DFT results

Q: What does DFT (PBEsol) give for the band of the O-H stretch of weakly hydrogen-bonded OH bonded to Si (2 modes per cell) at the reacting site after the step O-H* + Si(nPr)Cl3 → O-Si(nPr)Cl2* + HCl on low-cristobalite SiO2(101) (single-silanol coverage: 4.9 nm⁻²) (1.6 nm² cell) (remark: not checked against measurements; the product may have lower forms; rough, from few k-points)?
A: The in-plane IR intensity per cell (x + y) is 1100 km/mol.

Q: What does r2SCAN on r2SCAN+rVV10 geometries give for a surface Ru atom (bonded to 9 Ru, and to O of the adsorbate; 0.1 Å above the adsorbate-free surface's top heavy atom; one of 3 alike) beside the adsorbed product of the step OMe* → O* + CH3* (earlier: OMe is adsorbed alone) on bare Ru(0001) (coverage 0.99 per nm²) (remark: the product may have lower forms)?
A: The Bader effective charge of ruthenium in the ground state is 0.21 e, the atoms-in-molecules (AIM) charge on Ru with the core vacancy present and its charge counted is -0.09 e and the initial-state Ru 3d5/2 CLS range over like atoms (max − min) is 0.06 eV.

Task: estimate the RPBE on rescaled r2SCAN geometries result for a self-supporting film (orientation (110), thickness 0.34 nm) of AlPt (#198) (6 atomic layers, both faces Al-terminated and cut 0.65 Å above the next Al/Pt layer, 300 K, current along [1-10]) (remark: not checked against measurements).
Answer: width-normalized ballistic conductance 2.31 G₀/nm, ballistic conductance per unit area 0.513 ×10¹⁵ S/m², ballistic conductance per unit area normalised by its bulk value 2.27 and CRTA conductivity divided by the bulk value at identical τ 1.86

Q: What does rev-vdW-DF2 give for diffusion of subsurface B toward the Si-terminated tetragonal MoSi2(112) surface (1.2 B atoms/nm², from its most stable site up to 2.15 Å deep to that on the surface) (remark: not checked against measurements)?
A: The energy barrier for the entire pathway, neglecting zero-point vibrational energy is 0.90 eV, the shift in activation energy due to zero-point vibrations is -0.03 eV and the pre-exp. factor (300 °C) is 8.5e+12 s⁻¹.

Q: What does scalar-relativistic CCSD(T) give for a single gas-phase pair of neutral Rb and Au atoms (lowest electronic state found, classical scattering by the repulsive part of the potential, by centre-of-mass energy) (remark: not checked against measurements)?
A: The transport cross section at 100 eV is 5.18 Å², the transport cross section at 300 eV is 3.37 Å², the transport cross section at 1000 eV is 1.94 Å² and the transport cross section at 3000 eV is 1.06 Å².

Task: estimate the rev-vdW-DF2 result for the surface reaction Si3H8* + Br* → SiH3SiH2SiH2* + HBr* on the Si-terminated Mo3Si(110) surface (remark: this method missed its lab check).
Answer: barrier height from the separately adsorbed reactants 1.04 eV

Task: estimate the HSE06 (relaxed in HSE06) result for interstitial F in amorphous InGaZnO4 (Fermi level at the conduction band minimum, against ½F2) (remark: a learned potential made the glass; not checked against measurements).
Answer: σ of the defect formation energy E^f over all sampled sites for q = -1 0.23 eV

Task: estimate the optB86b-vdW on r2SCAN geometries result for silver diffusion via vacancies in NTi (#225) (on N's site, paired with a vacancy of N, rich limits set by the pure elements or spontaneous vacancies, ignoring other compounds) (remark: the same calculation in r2SCAN missed its lab check; diffusion in real samples may be far faster).
Answer: Ti-rich activation energy for diffusion via equilibrium vacancies 3.46 eV and N-rich activation energy for diffusion via equilibrium vacancies 5.98 eV

Q: What does ωB97M-V/SMD//B3LYP-D4 give for Si–O scission by H3PO4(aq) in the SiF3-OAs(OH)2 cluster representing As-doped oxide (3 further explicit waters, etchant at 1 mol/L, associative path) (remark: this method missed its lab check; the change with temperature is unreliable)?
A: The effective activation Gibbs energy at 80 °C (maximum rise above the lowest preceding minimum, reactants included) is 58.1 kJ/mol, the decadic logarithm of the Eyring–Polanyi rate per bond in s⁻¹ at 80 °C with etchant at 1 mol dm⁻³ is 4.3, the effective activation Gibbs energy at 160 °C (maximum rise above the lowest preceding minimum, reactants included) is 76.8 kJ/mol and the decadic logarithm of the Eyring–Polanyi rate per bond in s⁻¹ at 160 °C with etchant at 1 mol dm⁻³ is 3.7.

Q: What does r2SCAN+rVV10 give for AsMe3 adsorbed on bare Cu(111) (coverage 1.14 per nm², intact) (remark: this method missed its lab check)?
A: The adsorption energy, defined as E(adsorbate/surface) − E(surface) − E(free adsorbate) is -1.46 eV.

Q: What does r2SCAN ΔSCF on HSE06 geometries give for a Si atom (bonded to 4 O at 1.55 to 1.76 Å; 2.3 Å from the defect's centre; 0.2 Å into the amorphous Al2O3 from the interface) at an O vacancy with added H (charge +3; 1.9 Å into the amorphous Al2O3 from the interface) in a stack of a-Al2O3-coated a-SiO2 (remark: atoms' shifts narrowly missed their lab check; one small model of the interface; includes a wider rearrangement of the stack; atoms move off their sites; the passivant doesn't stay bonded at the defect; the frozen core made Si's shifts 12% too large in test molecules; includes this model's interface dipole)?
A: The ΔBE(Si 2p) vs. the interior mean of defect-free amorphous SiO2 is 1.48 eV.

Task: estimate the harmonic transition-state theory on r2SCAN+rVV10//rev-vdW-DF2 result for the surface reaction MoO(CH2CHCH2)_ads → Mo(CH2CHCH2)_ads + O_ads on single-crystal Mo(321) (remark: the same calculation in rev-vdW-DF2 missed its lab check on barriers).
Answer: log10 of the rate constant of the forward reaction in s⁻¹ at 200 °C 7.6, log10 of the rate constant of the forward reaction in s⁻¹ at 300 °C 8.5, log10 of the rate constant of the forward reaction in s⁻¹ at 400 °C 9.2 and log10 of the backward rate constant in site⁻¹ s⁻¹ at 300 °C and unit coverages 7.0

Q: What does DFT (r2SCAN) give for an O atom (neighbours Ga at 1.84 Å (which has 4 O), Ga at 1.86 Å (5 O), In at 2.40 Å (6 O); 2.36 Å from the defect) at interstitial H (charge -1; as H on metal; nearest metals Ga at 1.5 Å, Ga at 2.2 Å, Ga at 2.8 Å, Ga at 3.1 Å and Ga at 3.7 Å) in amorphous In-Ga oxide (In:Ga = 1:2) (remark: such values missed their lab check; a learned potential made the glass; usually not the lowest form at this charge; includes a lasting rearrangement of the glass)?
A: The C_Q(¹⁷O) is -5.82 MHz and the η_Q is 0.40.

Task: estimate the PBEsol + Boltzmann transport with a constant relaxation time result for Al2CoY (#63) (r2SCAN structure, axes a < c < b) (remark: the same calculation in r2SCAN missed its lab check on Hall coefficients for a constant mean free path).
Answer: ordinary R_H (B ∥ a, B → 0, 295 K) -2.23 ×10⁻¹⁰ m³/C, low-field ordinary Hall constant at 295 K for a field applied along the b direction (positive if hole-like) 1.83 ×10⁻¹⁰ m³/C, low-field ordinary R_H (295 K, H ∥ c) -0.568 ×10⁻¹⁰ m³/C and direction-averaged ordinary low-field Hall coefficient R_H at 295 K (negative for electrons) -0.322 ×10⁻¹⁰ m³/C

Task: estimate the r2SCAN+rVV10 result for a free-standing (010) slab of antipolar orthorhombic (Pbca) Hf0.5Zr0.5O2 with 6 cation layers (indexed on a 10.0 × 5.2 × 5.1 Å cell, Hf and Zr in alternate planes, at +3% biaxial strain, bare) (remark: the same calculation in HSE06 missed its lab check; it may have no barrier to the lower form; only metastable; the k-mesh can miss a band edge).
Answer: IP (bulk VBM, higher-vacuum-level side) 8.65 eV and depth of the bulk valence band maximum below the lower of the two surface vacuum levels 8.24 eV

Q: What does rev-vdW-DF2 give for F–P bond cleavage in adsorbed PF, leaving F* and P*, on RuAl(100) with Al termination (remark: not checked against measurements)?
A: The reaction energy with each species adsorbed separately is -2.23 eV.

Task: estimate the r2SCAN+rVV10 result for a C atom (bonded to 3 F and C) of intact adsorbed CF3COOH on NiAl(110) (clean surface) (coverage 1.08 per nm²).
Answer: shortest C-F bond distance 1.34 Å, d_max(C–F) 1.35 Å, r(C-C) 1.53 Å and z coordinate relative to the highest non-hydrogen atom of the slab without adsorbate 2.9 Å

Q: What does r2SCAN-D4//ωB97X-D3(BJ) give for the gas-phase dissociative ionization e⁻ + CoCp(CO)2 → CoCp(CO) + CO⁺ + 2 e⁻ (remark: not checked against measurements; the double hybrid and the other functionals disagree)?
A: The thermochemical threshold at 0 K is 15.79 eV.

Q: What does LAK ΔSCF on r2SCAN geometries give for a Hf atom (bonded to 6 O at 2.03 to 2.38 Å and 1 Cl at 2.64 Å; bonded to the added Cl; 3.5 Å into the amorphous HfO2 from the electrode's outer plane) at interstitial Cl (2.3 Å into the amorphous HfO2 from the electrode's outer plane) in a stack of TiN(001)/amorphous HfO2/TiN(001) with an excess of 5.2 O atoms nm⁻² (remark: atoms' shifts narrowly missed their lab check; one small model of the interface; the stack has a lower, rebuilt form; includes a wider rearrangement of the stack; the oxide's binding energies are probably too high)?
A: The Hf 4f core-level shift relative to the free HfF4 molecule (solid BE from E_F, molecular BE from E_vac) is -8.38 eV.

Q: What does DFT (r2SCAN) give for O-vacancy defect in an a-In-Zn-O film composition of In:Zn = 5:1 (atomic) (174-atom sample no. 7) (remark: a learned potential made the glass; not checked against measurements; the RPA puts such levels lower in energy; corrected for the glass's own relaxation)?
A: The trap depth below E_C of the (+2/0) level, with the energetically preferred site taken for each charge is -1.06 eV.

Task: estimate the PBE0-D3(BJ)//ωB97X-D3(BJ) result for the gas-phase ion-pair formation e⁻ + Rh(iPr-amd)(CO)2 → Rh(iPr-amd)(CO)⁻ + CO⁺ + e⁻ (iPr-amd: N,N'-diisopropylacetamidinato) (remark: not checked against measurements).
Answer: thermochemical threshold at 0 K 15.11 eV

Q: What does harmonic transition-state theory on r2SCAN+rVV10//rev-vdW-DF2 give for the reaction Ni(Cp)* → Ni(cyclo[CCHCHCHCH])* + H* on Ni/Si-terminated NiSi(010) (axes b < a < c) (remark: the same calculation in rev-vdW-DF2 missed its lab check on barriers)?
A: The log10 of the rate constant of the forward reaction in s⁻¹ at 200 °C is -0.4, the log10 of the rate constant of the forward reaction in s⁻¹ at 300 °C is 2.0, the log10 of the rate constant of the forward reaction in s⁻¹ at 400 °C is 3.7 and the log10 of the backward rate constant in site⁻¹ s⁻¹ at 300 °C and unit coverages is 2.0.

Q: What does scalar-relativistic CCSD(T) give for a single gas-phase pair of neutral S and Sc atoms (lowest electronic state found, relative to the separate atoms) (remark: not checked against measurements)?
A: The two-body interaction energy at 0.45 Å separation is 1018.8 eV, the two-body interaction energy at 0.5 Å separation is 766.2 eV, the two-body interaction energy at 0.6 Å separation is 464.5 eV, the two-body interaction energy at 0.7 Å separation is 301.6 eV, the two-body interaction energy at 0.8 Å separation is 194.4 eV and the two-body interaction energy at 0.9 Å separation is 121.4 eV.

Task: estimate the ωB97X-D3(BJ) result for the addition reaction MoOF4 + NH3 → Mo(NH2)(OH)F4 in the gas phase.
Answer: entropy change of the reaction at 298 K and 1 bar -140.3 J/(mol K) and ΔZPE_rxn 7.6 kJ/mol

Q: What does DFT (r2SCAN) give for In2O3 (Ia-3) with W on 3.12% of the In sites (9.5×10²⁰ cm⁻³) (periodic array of neutral dopants, site beside 6 O, at the undoped r2SCAN lattice, site symmetry 2) (remark: not checked against measurements; another form is close in energy, and other methods may prefer it)?
A: The average linear lattice strain if the cell were allowed to relax is 0.074 %, the lattice strain Δa/a_0 normalised by the number of dopant atoms per unit volume is 0.78 Å3 and the calculated band gap change due to dopant-induced lattice strain alone is -0.013 eV.

Q: What does dielectric-dependent range-separated hybrid r2SCAN give for Nb-for-W substitution in a suspended 2H Janus WSSe monolayer (remark: depends on the cell's size; a charge is only barely stable; such values missed their lab check)?
A: The transition level ε(+/0) measured from the VBM is 0.09 eV, the transition level ε(+/0) measured down from the CBM is 2.67 eV and the (+1/0) charge transition level relative to the vacuum level is -6.03 eV.

Task: estimate the CCSD(T)//PBE0-D3(BJ) result for the gas-phase reaction SnCl3(OMe) → SnHCl3 + HCHO (remark: not checked against measurements).
Answer: Δ‡H at 298 K (one step) 234.3 kJ/mol

Task: estimate the r2SCAN with HSE06 band edges result for vanadium substituting for zirconium in tetragonal O2Zr (remark: a charge may not be stable; this method missed its lab check on levels).
Answer: ZPL position for hole capture by a center of charge 0 3.00 eV, Franck–Condon relaxation energy on hole trapping by the 0 charge state 1.08 eV, average vibrational quantum for hole capture by a center of charge 0 68 meV, lower-bound Huang-Rhys factor for capture of a hole by the defect with charge 0 15.9, classical NMP hole-capture barrier (initial charge state 0) 0.86 eV and emission bandwidth at 300 K for hole capture by a center of charge 0 0.69 eV

Task: estimate the ωB97M-V//ωB97X-D3(BJ) result for the gas-phase dissociative ionization e⁻ + AsO2F → AsOF⁺ + O + 2 e⁻ (remark: not checked against measurements; unsure, as CCSD(T) disagrees).
Answer: thermochemical threshold at 0 K 13.72 eV

Q: What does ωB97M-V//PBE0-D3(BJ) give for the gas-phase reaction Al(iPr-amd)I2 → Al(iPr-amd)I + I (iPr-amd: N,N'-diisopropylacetamidinate) (remark: not checked against measurements)?
A: The ΔH_298K of reaction is 366.3 kJ/mol.

Q: What does rev-vdW-DF2 give for subsurface interstitial H under the Si-terminated tetragonal WSi2(112) surface (1.2 H atoms/nm², most stable site 2.15 to 4.3 Å deep)?
A: The smallest of the three hydrogen vibration frequencies in the rigid-lattice approximation is 920 1/cm, the median of the three hydrogen vibration frequencies in the rigid-lattice approximation is 1020 1/cm and the vibrational wavenumber of H in the frozen host (highest of its three modes) is 1338 1/cm.

Task: estimate the r2SCAN (VASP) result for substitutional Sn on the As site at the (111) intrinsic stacking fault in AsIn (#216) (charge -1).
Answer: net atomic charge of Sn from Bader analysis, site nearest the fault plane -0.2 e, minimum Sn–In separation for the site nearest the fault plane 2.724 Å, off-center displacement of Sn at the site closest to the fault plane 0.01 Å, Bader charge of Sn far from the fault -0.2 e, distance from Sn to its nearest In neighbor in the bulk-like region far from the fault 2.722 Å and off-center displacement of Sn far from the fault 0.00 Å